DFT results

Compound & Space group & Method & Result \\
\hline
orthorhombic MgPd₆Ag₅ & Cmmm, #65 & r2SCAN & electron occupation of the 4d subshell per palladium atom 9.5; band center ε_4d − EF of occupied Pd states -2.09 eV; electron occupation of the 4d subshell per silver atom 9.8; band center ε_4d − EF of occupied Ag states -4.38 eV \\
orthorhombic Mn₃C & Cmcm, #63 & r2SCAN & site-resolved magnetic moment (C) -0.09 Bohr magnetons \\